Calculated properties

Task: estimate the rev-vdW-DF2 result for the reaction CCHCHC(CC)CC* → CCHCHCCC* + C2* on Ru(10-11) (remark: not checked against measurements).
Answer: reaction energy (each species adsorbed separately) -0.36 eV

Q: What does RPBE//rev-vdW-DF2 give for SiF* → F* + Si* on Mo(110) (remark: not checked against measurements)?
A: The reaction energy (each species adsorbed separately) is 0.44 eV.